Simulation summary

- one H atom captured in an O vacancy in a-InSnZnO_x (In:Sn:Zn = 4:1:1), E$_{F}$ = E$_{C}$, with ½O$_{2}$ and ½H$_{2}$ as reference states: HSE (remark: a learned potential made the glass; not checked against measurements) formation energy spread (1σ) over sites at charge +1 0.42 eV
- V_O defect in amorphous In-Y oxide, In/Y = 5/1, Fermi level at the conduction band edge, relative to ½O$_{2}$: HSE06 (relaxed in HSE06) (remark: a learned potential made the glass; not checked against measurements) formation energy spread (1σ) over sites at charge +2 0.52 eV
- an O vacancy in amorphous In-Ta oxide (In:Ta = 5:1), Fermi level at the conduction band minimum, against ½O2: HSE06 (relaxed in HSE06) (remark: a learned potential made the glass; not checked against measurements; single trapped electrons weren't searched, and may be lower in hybrids; some of its traps are shallow in r2SCAN, and may ionise in a larger cell; at some sites another trap is over 1 eV lower) formation energy spread (1σ) over sites at charge 0 0.64 eV
- H_O in a-GaZnO (Ga:Zn = 5:1), E$_{F}$ = E$_{C}$, with ½O$_{2}$ and ½H$_{2}$ as reference states: HSE (remark: a learned potential made the glass; not checked against measurements; at some sites another trap is over 1 eV lower) formation energy spread (1σ) over sites at charge -1 0.42 eV
- H_O in a-InSiO (In:Si = 14:1), E$_{F}$ = E$_{C}$, with ½O$_{2}$ and ½H$_{2}$ as reference states: r²SCAN (remark: a learned potential made the glass; not checked against measurements; some of its traps are shallow in r2SCAN, and may ionise in a larger cell; at some sites another trap is over 1 eV lower) formation energy spread (1σ) over sites at charge -1 1.1 eV